Computed values

a Si dangling bond (backed by two Si and one O) with added H near the interface of HfO2/SiO2 on Si(001) (model 2), 0.6 Å into the Si from interface 4, the lower (001) face of Si against SiO2; HSE (remark: one site in one model; a lower structure may be missing; this method missed its lab check); passivation reaction energy (negative if exothermic) exchanging atoms with H2 molecules (Fermi level at mid-gap of Si): -1.38 eV
dehydrated amorphous SiO₂ with strained, exposed Si sites and 1.4 free OH/nm², O atom (in CO; bonded to C) of reacted CO (inserted into a surface Si-O bond), θ = 0.69 nm⁻²; HSE06 ΔSCF on r2SCAN+rVV10 geometries (remark: its lab check passed, but had no case like this; one small patch, and a learned potential made the glass; the surface is metastable, as it has a lower form; other products may be lower); core-level O 1s binding energy (from the vacuum level of the adsorbate-free surface, calibrated to one measured line): 538.13 eV; core-level O 1s binding-energy shift (relative to the substrate's own line): -0.03 eV
clean W(110), thiophene adsorbed, lateral cell area: 1.13 nm²; transition-state theory on optB88-vdW//r2SCAN+rVV10 (remark: not checked against measurements); Arrhenius activation energy of molecular desorption (250 °C): 2.51 eV; log10 of the rate constant of molecular desorption in s⁻¹ (150 °C): -11.7; log10 of the rate constant of molecular desorption in s⁻¹ (250 °C): -6.0; log10 of the rate constant of molecular desorption in s⁻¹ (350 °C): -2.1; log10 of the rate constant of molecular desorption in s⁻¹ (450 °C): 0.6
aqueous cleavage of the Si-O bond of Si(CH=CH2)(OH)2-OSiH3 (a cluster model of a low-k film or a silane's monolayer) by water (helped by H3PO4), with 3 extra explicit water molecules and 1 M etchant, via a direct route with no adduct, other than the lowest route identified; r2SCAN-D4/SMD//B3LYP-D4 (remark: this method missed its lab check); Gibbs energy barrier at 25 °C (largest rise from the reactants or any minimum reached first): 81.9 kJ/mol